DFT results

crystal; system; theory; remark; overall free-energy barrier ΔG‡ (25 °C, largest climb from the reactants or any earlier minimum) [kJ/mol]
wet chemical oxidation of the Ge-Te bond in GeTe (cluster model GeH2(OH)-TeGeH3) by aqueous Br2; alternative path (not the lowest found) via multi-step oxidation, 3 extra explicit waters, 1 M etchant; PBE0-D3(BJ)/SMD//B3LYP-D4; "this method missed its lab check; rough, as a constrained structure stands in for a saddle"; 23.7